Computed values

crystal  case  functional  remark  result
amorphous multicomponent oxide with In, Ga and Zn cations in a mole ratio of 3:1:2  12 non-hydroxyl O atoms (those within 4 Å of the defect) at interstitial H (charge +1; as a hydroxyl; nearest metals Zn at 2.2 Å, Ga at 2.5 Å, Ga at 2.8 Å, Zn at 2.8 Å and In at 3.0 Å)  r²SCAN  not checked against measurements; a learned potential made the glass; without the cell's charged background, about 0.2 eV higher per unit of positive charge  mean initial-state O 1s binding-energy shift (relative to the same atoms without the defect) 0.13 eV
amorphous ternary oxide containing indium and gallium in a mole ratio of 1 to 1  O atom (neighbours Ga at 1.84 Å (which has 4 O), Ga at 1.85 Å (4 O), In at 2.39 Å (4 O); 3.16 Å from the defect) at an O vacancy holding one H (charge -1; as H on metal; the missing O was bonded to 3 In; nearest metals In at 1.6 Å, In at 2.1 Å, Ga at 3.1 Å, In at 3.5 Å and In at 3.6 Å)  r2SCAN ΔSCF  not checked against measurements; a learned potential made the glass; it may ionize in a larger cell; metals trap two of the electrons, and in HSE06 such forms are almost never as stable as charge +1; without the cell's charged background, about 0.2 eV higher per unit of positive charge  core-level O 1s binding-energy shift (relative to its element's mean in the defect-free film) -0.14 eV
iPrOH adsorbed on bare θ-TaN(0001), ending in Ta  molecularly adsorbed at 1.12 per nm²  r2SCAN+rVV10  this method missed its lab check; the surface is metastable, as it has a lower form; at best metastable, as a reacted form is lower in r2SCAN+rVV10  adsorption energy (negative if bound) -1.30 eV
B-Ta2O5  interstitial C atom  DD-RSH-CAM  a lower state may be missing; this method missed its lab check  transition level above valence band (+4/0) 4.24 eV; transition level below conduction band (+4/0) 1.41 eV